Calculated properties

EAM (force field) gives Zr2FeNi9 (P4/mmm) a shear modulus (Hill average) of 47.71 GPa, a Young's modulus (Hill average) of 128.8 GPa, an elastic constant C11 of 191.6 GPa, an elastic constant C12 of 95.50 GPa, an elastic constant C13 of 136.8 GPa and an elastic constant C33 of 163.7 GPa.
MACE-MPA-0 (machine-learned potential) gives monoclinic SrGe3Te4 (#6) a shear modulus (Hill average) of 12.97 GPa, a Young's modulus (Hill average) of 33.91 GPa, a Poisson's ratio (Hill average) of 0.307, a longitudinal speed of sound in a polycrystal of 2.905 km/s, a transverse speed of sound in a polycrystal of 1.533 km/s and an elastic Debye temperature of 163.0 K.
EAM (force field) gives tetragonal Ti-Fe-Pt compound Ti3Fe2Pt (#123) (remark: doubtful: it relaxed to a cell whose proportions differ from the given one's by over 8%) a shear modulus (Hill average) of 38.39 GPa, a Young's modulus (Hill average) of 105.6 GPa, an elastic constant C11 of 153.3 GPa, an elastic constant C12 of 133.9 GPa, an elastic constant C13 of 134.8 GPa and an elastic constant C33 of 160.7 GPa.
PET-MAD-S 1.6 (machine-learned potential) predicts that rhombohedral AlB4P5 (#160) has a shear modulus (Hill average) of 107.1 GPa, a Young's modulus (Hill average) of 256.4 GPa, an elastic constant C11 of 284.6 GPa, an elastic constant C12 of 50.70 GPa, an elastic constant C13 of 62.80 GPa and an elastic constant C33 of 353.1 GPa.
SevenNet-l3i5 (machine-learned potential) predicts that tetragonal Ce2CuO4 (cerium copper oxide) (#139) has a shear modulus (Hill average) of 42.25 GPa, a Young's modulus (Hill average) of 114.0 GPa, an elastic constant C11 of 229.9 GPa, an elastic constant C12 of 138.7 GPa, an elastic constant C13 of 54.24 GPa and an elastic constant C33 of 200.0 GPa.
PET-MAD-S 1.6 (machine-learned potential) predicts that tetragonal Pd-Au-Pt compound Pd6AuPt (#123) has a shear modulus (Hill average) of 39.04 GPa, a Young's modulus (Hill average) of 108.7 GPa, an elastic constant C11 of 196.2 GPa, an elastic constant C12 of 152.7 GPa, an elastic constant C13 of 153.3 GPa and an elastic constant C33 of 201.9 GPa.
MACE-MPA-0 (machine-learned potential) predicts that ZrIrGa5 (P4/mmm) has a shear modulus (Hill average) of 47.81 GPa, a Young's modulus (Hill average) of 126.4 GPa, an elastic constant C11 of 190.7 GPa, an elastic constant C12 of 57.26 GPa, an elastic constant C13 of 93.08 GPa and an elastic constant C33 of 201.4 GPa.
PET-OMat-S (machine-learned potential) predicts that orthorhombic V-Co-Cu compound V2Co3Cu (#38) has a shear modulus (Hill average) of 48.75 GPa, a Young's modulus (Hill average) of 134.9 GPa, a Poisson's ratio (Hill average) of 0.384, a longitudinal speed of sound in a polycrystal of 5.645 km/s, a transverse speed of sound in a polycrystal of 2.450 km/s and an elastic Debye temperature of 363.3 K.
SOGGA11 gives cubic Ba2UMnO6 (barium uranium manganese oxide) (#225) (remark: doubtful: the cell is unstable against strain in DFT) a shear modulus (Hill average) of 37.49 GPa, a Young's modulus (Hill average) of 96.27 GPa, an elastic constant C11 of 109.9 GPa, an elastic constant C12 of 56.35 GPa, an elastic constant C44 of 46.99 GPa and a Poisson's ratio (Hill average) of 0.284.
SevenNet-l3i5 (machine-learned potential) predicts that tetragonal Rh-Pd-Bi compound RhPdBi (#129) (remark: doubtful: the cell is unstable against strain in DFT) has a shear modulus (Hill average) of 22.04 GPa, a Young's modulus (Hill average) of 62.33 GPa, an elastic constant C11 of 146.2 GPa, an elastic constant C12 of 99.11 GPa, an elastic constant C13 of 105.7 GPa and an elastic constant C33 of 184.2 GPa.
hybrid DFT (HSE06) predicts that tetragonal Ba-Pd-Pb compound BaPdPb3 (#107) has a shear modulus (Hill average) of 14.41 GPa, a Young's modulus (Hill average) of 39.38 GPa, an elastic constant C11 of 63.90 GPa, an elastic constant C12 of 40.01 GPa, an elastic constant C13 of 42.46 GPa and an elastic constant C33 of 65.96 GPa.
MACE-MPA-0 (machine-learned potential) predicts that orthorhombic La-Zr-Pb compound LaZr2Pb (#63) (lattice fixed to that of LaZr2Sn) has a shear modulus (Hill average) of 21.26 GPa, a Young's modulus (Hill average) of 57.71 GPa, a Poisson's ratio (Hill average) of 0.357, a longitudinal speed of sound in a polycrystal of 3.490 km/s, a transverse speed of sound in a polycrystal of 1.644 km/s and an elastic Debye temperature of 181.6 K.